Simulation summary

crystal; symmetry; theory; result
Na3Mn2TiSe6; C2/m; DFT-r2SCAN; "mean atoms-in-molecules (AIM) charge on Na 0.85 e; mean atoms-in-molecules (AIM) charge on Mn 1.22 e; mean atoms-in-molecules (AIM) charge on Ti 1.78 e; mean atoms-in-molecules (AIM) charge on Se -1.13 e"
SrCaAu2As2; P-3m1; DFT-r2SCAN; "fraction of incident sunlight absorbed by an opaque specimen 59 %; luminous transmittance T_lum for a 10 nm thin film 25 %; hyperbolic window width 0.00 eV; average interband ε₂ between 800 and 2500 nm 8.9"